{"compound": "TiO2 anatase", "system": "(001) film strained 50% of the way to the lattice of LaNiO3, space group I41/amd, the ideal anatase cell's axes a ≤ b", "method": "PBEsol", "remark": "the same calculation in PBEsol on the r2SCAN+rVV10 structure missed its lab check", "optical permittivity along a": 6.87, "optical permittivity along b": 6.87, "optical permittivity along c": 6.30}
{"compound": "aqueous cleavage of the Hf-O bond of Hf(OH)3-OTi(OH)3 (a cluster model of doped or mixed HfO2) by HF with H3O⁺", "system": "1 M pre-complexed etchant, +3 explicit H2O, new metal-ligand bond forms first", "method": "ωB97M-V/SMD//B3LYP-D4", "remark": "this method missed its lab check; no saddle was found, so a constrained structure stands in for it; includes the metal's uptake of water; the metal may hold too few waters; forms with a further bridge, which can be much lower, were left out", "electronic energy of the third transition state relative to the separated reactants (Hf-O breaks) [kJ/mol]": -143.0}
{"compound": "gallium nitride", "space_group": "P6_3mc", "system": "ordered substitutional alloy with In occupying 1/2 of the Ga sites, wurtzite-type, uncharged GaInN2 cell in space group P3m1 with full (0001) monolayers of In, [0001] tensile loading with all other stresses relaxed to zero", "method": "r2SCAN", "volume change (at 15% tensile strain) [%]": 10.5, "volume change (at 16.2% tensile strain) [%]": 11.8, "volume change (at 17.5% tensile strain) [%]": 13.2}
{"compound": "fluorine interstitial (F_i) in amorphous In-Zn oxide with In:Zn = 1:2", "system": "at a site where it rests at charge -1 as a fluoride ion, with F bonded to In at 2.23 Å, Zn at 2.32 Å, In at 2.53 Å, In at 2.56 Å, Fermi level at the conduction band minimum, against ½F2", "method": "HISS", "remark": "a learned potential made the glass; not checked against measurements; one site in one model", "formation energy (charge -1) [eV]": -3.45}
{"compound": "alpha-quartz silica", "space_group": "P3_221", "system": "O vacancy, charge +1, spin 1/2, about C1 symmetry, nucleus: O with 2 Si at 1.61 to 1.62 Å, 1.62 Å from the atom with the most spin, the highest in isotropic coupling's size of 3 such", "method": "r2SCAN on HSE06 geometries", "remark": "this charge is never the stable one; in a test radical the isotropic part was over 25% off the all-electron value", "isotropic ¹⁷O hyperfine coupling a [MHz]": -99.2, "axial ¹⁷O hyperfine coupling b (A∥ = a + 2b) [MHz]": -8.53}
{"compound": "an adlayer of CO on Ni(111)", "system": "0.85 nm² cell", "method": "rev-vdW-DF2", "remark": "not checked against measurements; lies above a mixture of thinner and denser layers in rev-vdW-DF2", "mean adsorption energy per adsorbate (negative if bound) (10.6 per nm²) [eV]": -1.85}
{"compound": "a single Co adatom on one layer of pseudomorphic Ag on Ru(0001)", "method": "r2SCAN+rVV10", "remark": "the added element's arrangement is assumed", "distance to the nearest Ag atom (at the easiest hop's saddle) [Å]": 2.52, "height above the clean surface's outermost atom (at the easiest hop's saddle) [Å]": 2.00, "Bader charge (at the easiest hop's saddle) [e]": 0.24, "magnitude of its Hirshfeld spin moment (at the easiest hop's saddle) [μB]": 2.18}
{"compound": "F-43m SiGe host with boron incorporated at 3.12% of the silicon lattice positions (7.3×10²⁰ cm⁻³)", "system": "ordered-alloy model without spin-orbit coupling, periodic arrangement of neutral dopant atoms, undoped bulk r2SCAN cell dimensions", "method": "HSE06 on r2SCAN geometries", "remark": "not checked against measurements", "shift of the valence band edge on doping (aligned at the host's cores) [eV]": 0.097, "spectral weight kept by the valence band edge [%]": 99, "share of the valence band edge on B [%]": 1.7, "shift of the conduction band edge on doping (aligned at the host's cores) [eV]": 0.059, "spectral weight kept by the conduction band edge [%]": 100, "share of the conduction band edge on B [%]": 0.7}
{"compound": "free pair of neutral carbon and calcium atoms", "system": "lowest-energy electronic solution found, head-on encounter, energy as ECM", "method": "scalar-relativistic CCSD(T)", "remark": "not checked against measurements", "distance of closest approach (at 1 eV) [Å]": 1.649, "distance of closest approach (at 3 eV) [Å]": 1.456, "distance of closest approach (at 10 eV) [Å]": 1.181, "distance of closest approach (at 30 eV) [Å]": 0.952, "distance of closest approach (at 100 eV) [Å]": 0.730, "distance of closest approach (at 300 eV) [Å]": 0.522}
{"compound": "tetragonal (P42/nmc) HfO2 co-doped with Gd on 6.25% and Si on 3.12% of the cation sites, with compensating vacancies on 1.56% of the O sites", "system": "0 GPa, Hf29Gd2SiO63 quasirandom supercell, single configuration", "method": "r2SCAN+rVV10", "remark": "the tetragonal cell is distorted, and is tetragonal only on average", "effective coordination number of O": 3.2, "mean bond length of O [Å]": 2.106}
{"compound": "non-crystalline In2O3", "system": "In atom (bonded to 5 O; 2.92 Å from the defect) at an O vacancy holding one H (charge -1; as H on metal; the missing O was bonded to 3 In; nearest metals In at 1.8 Å, In at 1.9 Å, In at 2.2 Å, In at 3.5 Å and In at 3.5 Å)", "method": "HSE06 on r2SCAN geometries", "remark": "such values missed their lab check, which had only other elements; a learned potential made the glass; it may ionize in a larger cell; metals trap two of the electrons, and in HSE06 such forms are almost never as stable as charge +1", "quadrupole coupling C_Q of ¹¹⁵In [MHz]": -257}
{"compound": "SiH2CH2CHCH2(ads) → SiHCH2CHCH2(ads) + H(ads) on Si-terminated CoSi2(111)", "method": "RPBE//rev-vdW-DF2", "activation barrier from the adsorbed reactant [eV]": 0.27}
{"compound": "second transition state of Ga-As bond rupture in the wet etching of GaAs by aqueous OH⁻ (cluster model Ga(OH)2(H2O)-AsH2)", "system": "no further explicit waters, etchant at 1 mol/L, hydrolysis; at this point: H transfer", "method": "B3LYP-D4/C-PCM", "Ga-As distance (bond to the leaving group) [Å]": 3.964, "magnitude of the imaginary frequency [cm-1]": 935}
{"compound": "Ba-substituted perovskite SrTiO3 (1 Ba on Sr sites per 4 formula units)", "system": "(111) film clamped to the lattice of SrRuO3, space group Pm, pseudocubic axes a ≤ b ≤ c, single domain at 0 K and fixed strain", "method": "LDA", "remark": "the same calculation in r2SCAN+rVV10 missed its lab check; functionals disagree on how polar it is; for one orientation of the dopants; seems to include a switch that may be irreversible; the cell is polar, so this may be a frozen ferroelectric's response; its symmetry isn't settled; r2SCAN+rVV10 missed a lab check of how strain shifts anatase's soft mode; omits the quantum motion that keeps real SrTiO3 non-polar", "polarization induced by 1 MV/cm (normal to the film, in the softer sense) [μC/cm²]": 35.88, "energy density stored at 1 MV/cm (normal to the film, in the softer sense) [J/cm³]": 5.67}
{"compound": "an isolated pair of neutral Ne and Br atoms", "system": "lowest electronic state found, head-on collision, by centre-of-mass energy", "method": "scalar-relativistic Hartree-Fock", "remark": "not checked against measurements", "distance of closest approach (at 1 eV) [Å]": 2.151, "distance of closest approach (at 3 eV) [Å]": 1.833, "distance of closest approach (at 10 eV) [Å]": 1.473, "distance of closest approach (at 30 eV) [Å]": 1.153, "distance of closest approach (at 100 eV) [Å]": 0.880, "distance of closest approach (at 300 eV) [Å]": 0.668}
{"compound": "atomic H adsorbed on fluorinated β-Ga2O3(010), with 2.9 terminal F and 8.7 bridging F per nm²", "system": "at an adsorbate coverage of 0.73 per square nanometre", "method": "r2SCAN+rVV10", "remark": "a self-trapped state could be lower; the gap nearly closes, so it's sensitive to the cell and method; the surface is metastable, as it has a lower form", "shortest bond from adsorbate H to surface O [Å]": 0.97}
{"compound": "A15 V3As", "space_group": "Pm-3n", "system": "r2SCAN lattice parameters and atomic positions", "method": "r2SCAN + Boltzmann transport with a constant mean free path", "remark": "this method missed its lab check", "apparent carrier density from the size of the mean Hall coefficient at 295 K [×10²² cm⁻³]": 0.857, "Hall mobility at 295 K per nm of mean free path [cm²/(V s)]": 3.02}
{"compound": "wurtzite-type GaN with zinc substituted on 16.7% and titanium on 16.7% of the cation sites", "system": "fully relaxed, one Ga32Zn8Ti8N48 SQS, uniform switching through the layered hexagonal (P6_3/mmc) structure", "method": "r2SCAN", "remark": "the same calculation in r2SCAN+rVV10 missed its lab check; real films switch at far lower fields", "intrinsic coercive field from the path's steepest slope (forward) [MV/cm]": 29.0, "intrinsic coercive field from the path's steepest slope (backward) [MV/cm]": 29.3}
{"compound": "zinc selenide", "system": "interstitial W atom", "method": "HSE06", "remark": "a lower state may be missing; spin-orbit coupling matters here, and is left out; less sure for a partly filled d or f shell; the host's gap may be too narrow; this method missed its lab check", "transition level above valence band (+3/+2) [eV]": 0.81, "transition level below conduction band (+3/+2) [eV]": 1.61, "transition level above valence band (+2/+1) [eV]": 1.55, "transition level below conduction band (+2/+1) [eV]": 0.87, "transition level above valence band (+1/0) [eV]": 2.28, "transition level below conduction band (+1/0) [eV]": 0.14}
{"compound": "gaseous ZrCl3(NEtMe)", "system": "name: trichloro(ethylmethylamido)zirconium", "method": "binary-encounter-Bethe (BEB) theory on Hartree-Fock orbitals with an ωB97M-V threshold", "remark": "not checked against measurements; Hartree-Fock's electronic state may differ from DFT's", "total electron-impact ionization cross section at 10 eV [Å²]": 0.123, "total electron-impact ionization cross section at 12 eV [Å²]": 0.416, "total electron-impact ionization cross section at 15 eV [Å²]": 2.29, "total electron-impact ionization cross section at 20 eV [Å²]": 7.47, "total electron-impact ionization cross section at 30 eV [Å²]": 14.8, "total electron-impact ionization cross section at 50 eV [Å²]": 20.9}
{"compound": "gaseous SnMe(NMe2)", "system": "name: (dimethylamido)(methyl)tin", "method": "binary-encounter-Bethe (BEB) theory on Hartree-Fock orbitals with an ωB97M-V threshold", "remark": "not checked against measurements", "total electron-impact ionization cross section at 70 eV [Å²]": 15.2, "total electron-impact ionization cross section at 100 eV [Å²]": 14.5, "total electron-impact ionization cross section at 200 eV [Å²]": 11.2, "total electron-impact ionization cross section at 500 eV [Å²]": 6.40, "total electron-impact ionization cross section at 1000 eV [Å²]": 3.84}
{"compound": "unsupported 6-cation-layer (001) slab cleaved from ferroelectric o-Hf0.5Zr0.5O2 (Pca21)", "system": "polar axis along c, alternating Hf/Zr layers, uptake of 1 HCl per 26 Å² on each face, face polarity labels taken from the as-cut slab", "method": "r2SCAN+rVV10", "remark": "not checked against measurements; the film left that phase as it relaxed, and what it became depends on the search", "excess energy per surface area (mean of both faces, relative to the crystal and free HCl at 0 K) [J/m²]": 0.878, "energy relative to the bulk monoclinic (P21/c) phase and free HCl at 0 K [meV per cation]": 280.8}
{"compound": "amorphous In-Ga-Zn-O (In:Ga:Zn = 4:2:3)", "system": "O atom (bonded to 1 In and 3 Zn; 3.61 Å from the defect) at an O vacancy (charge 0; the missing O was bonded to 1 In, 1 Ga and 1 Zn; nearest metals Ga at 1.6 Å, Zn at 1.7 Å, In at 2.3 Å, In at 3.0 Å and Zn at 3.1 Å)", "method": "HSE06 on r2SCAN geometries", "remark": "such values missed their lab check; a learned potential made the glass", "quadrupole coupling C_Q of ¹⁷O [MHz]": 2.59}
{"compound": "silicon nitride wet-etch step in which aqueous H3O⁺ breaks the Si-N bond of the model cluster Si(NH2)2(OH)-N(SiH3)2 by acid hydrolysis", "system": "3 additional explicit H₂O, etchant at 1 mol L⁻¹, alternative pathway (associative) rather than the lowest found", "method": "DLPNO-CCSD(T)/CBS//B3LYP-D4 plus ωB97M-V/SMD solvation", "remark": "this method missed its lab check; ωB97M-V's Si-N barriers are far below those from measured etch rates", "Gibbs energy barrier at 25 °C (largest rise from the reactants or any minimum reached first) [kJ/mol]": 89.5}